Simulation summary

Calculations on YScIn2N4 (R-3m) with DFT (PBEsol) yield an elastic stiffness c13 of 98.19 GPa, an elastic stiffness c33 of 328.1 GPa, an elastic stiffness c44 of 76.53 GPa, a ν_VRH of 0.277, a speed of sound (longitudinal, polycrystalline) of 6.715 km s⁻¹ and an isotropic aggregate VS of 3.732 km s⁻¹.